DFT results

A neutral C interstitial in FeRh2S4 in I41/amd (28-atom cell, from the pure elements) was studied in DFT-HSE06 (remark: doubtful: it includes the strain energy of another functional's geometry), where its formation energy equals 1.62 eV.

Within HSE06+D3(BJ), a neutral Li interstitial in NbSn2S6 in R-3 (36-atom cell, from the pure elements) (remark: doubtful: it includes the strain energy of another functional's geometry) is found to have a formation energy of -2.77 eV.

A neutral Pt-on-Pd antisite in MgPt6Pd in Fm-3m (32-atom cell, from the pure elements) was studied in DFT-PBEsol, where its formation energy equals 0.02 eV.

A neutral Zr antisite on the Pt site in PtS₆Zr₂ in P3̄m1 (36-atom cell, from the pure elements) was studied in MACE-MPA-0+D3(BJ) (machine-learned potential), where its formation energy equals -2.51 eV.

A neutral Au vacancy in Ca2Ir3AuGe4 in P-4m2 (40-atom cell, from the pure elements) was studied in DFT-PBEsol, where its formation energy equals 0.13 eV.

A neutral Mg antisite on the Pt site (next to 5 Mg and 4 Zr) in Mg₃Pt₂Zr in Pmc2₁ (24-atom cell, from the pure elements) was studied in r²SCAN+D3(BJ)-ATM, where its formation energy equals 3.29 eV.

Within PET-OMat-S (machine-learned potential), a neutral H interstitial in Ba2TiNbO6 in Fm-3m (30-atom cell, from the pure elements) is found to have a formation energy of 1.64 eV.

Within DFT-r2SCAN, the neutral Pd vacancy (site 4 of 5) in Au₃Pd₁₂Sb in P4/mmm (32-atom cell, from the pure elements) is found to have a formation energy of 1.08 eV.